ZrTi₂In₅ (I4/mmm) by DFT-PBEsol → density of states within about 0.4 eV of the Fermi level 0.585 states/eV per atom
TiTa₂W₃ (P4/mmm) by r2SCAN+SOC → density of states within about 0.4 eV of the Fermi level 1.032 states/eV per atom
Cu₂GeS₃ (Imm2), I_S (next to 2 Cu and 2 Ge), 1 in 15 by DFT-r2SCAN → density of states within about 0.4 eV of the Fermi level 0.124 states/eV per atom
NaTi5Se8 (C2/m), neutral Se vacancy (site 3 of 4), 28-atom cell by HSE12s → density of states within about 0.4 eV of the Fermi level 0.371 states/eV per atom
VWGeSi₃ (P4mm), Sb_Ge, 1 in 4 by DFT (LDA) → density of states within about 0.4 eV of the Fermi level 0.312 states/eV per atom
MgSn₃ (I4/mmm), In_Sn (site 2 of 2), 1 in 24 by DFT-r2SCAN → density of states within about 0.4 eV of the Fermi level 0.460 states/eV per atom
MgRh₄Ge₆ (I4̄2m) by optB88-vdW → density of states within about 0.4 eV of the Fermi level 0.228 states/eV per atom
Sr₂CaZn₃Sn₄ (P4̄m2) by DFT-HSE06 → density of states within about 0.4 eV of the Fermi level 0.200 states/eV per atom